With ωB97M-V/SMD//B3LYP-D4, we obtain for the cleavage of the Mo–O bond by H3PO4 in water for the MoO2(OH)-OMoO2OH cluster model of MoO3 (with 1 additional explicit H₂O, etchant 1 mol/L, path beginning with the incoming ligand binding to the metal) (remark: this method missed its lab check; includes the metal's uptake of water; the metal may hold too few waters; forms with a further bridge, which can be much lower, were left out) a ΔG_TS1 relative to the sum of the isolated reactants (Mo–O bond making, T = 25 °C) of 5.1 kJ/mol, a relative Gibbs energy ΔG of the intermediate (bond uncleaved, incoming non-water group bound to the metal, 25 °C, separated reactants as zero) of -17.1 kJ/mol, a G_rel of transition state 2 (H transfer and Mo–O bond rupture, 25 °C, zero at the isolated reactants) of 23.3 kJ/mol and a Gibbs energy ΔG of the post-reactive complex relative to the reactants at infinite separation (25 °C) of 16.8 kJ/mol.

Calculations on the aqueous oxidation of the Si-Si bond of Si(SiH3)2F-SiH3 (a cluster model of silicon) by H2O2 with NH3 (3 further explicit waters, etchant at 1 mol/L, its parts already together, multistep oxidation) with LC-ωPBE-D3(BJ)/SMD//B3LYP-D4 (remark: this method missed its lab check; in ωB97M-V/SMD it lies below a neighboring minimum, so is no barrier from that side) yield a free energy of TS1 (Si–O formation with H transfer) relative to the isolated reactants at 25 °C of 24.6 kJ/mol.